First-principles data

* Au3Sc5 (P63/mcm): r²SCAN interband ε2 (0.5 eV) 87, interband ε2 (0.75 eV) 42, interband ε2 (1 eV) 44, interband ε2 (1.25 eV) 29, interband ε2 (1.5 eV) 19, interband ε2 (2 eV) 16
* Ru2MgCaGe2 (P4mm): r²SCAN interband ε2 (0.5 eV) 5.5, interband ε2 (0.75 eV) 8.1, interband ε2 (1 eV) 16, interband ε2 (1.25 eV) 28, interband ε2 (1.5 eV) 22, interband ε2 (2 eV) 17
* CeCoAl (C2/m): r²SCAN interband ε2 (3 eV) 18, interband ε2 (5 eV) 9.7
* Y8PSe4S3 (R-3m): r²SCAN interband ε2 (3 eV) 2.3, interband ε2 (5 eV) 6.5
* BiCa2F2 (I4/mmm): r²SCAN interband ε2 (3 eV) 0.57, interband ε2 (5 eV) 7.5
* Be2Rb3F8 (R-3m): r²SCAN interband ε2 (0.5 eV) 1.5, interband ε2 (0.75 eV) 1.1, interband ε2 (1 eV) 0.91, interband ε2 (1.25 eV) 0.68, interband ε2 (1.5 eV) 0.02, interband ε2 (2 eV) 0.38
* Al2YbSi2 (P-3m1): r²SCAN interband ε2 (0.5 eV) 21, interband ε2 (0.75 eV) 15, interband ε2 (1 eV) 11, interband ε2 (1.25 eV) 9.7, interband ε2 (1.5 eV) 11, interband ε2 (2 eV) 13
* Ga3AgLa3Ge2 (P-62m): r²SCAN interband ε2 (3 eV) 16, interband ε2 (5 eV) 6.4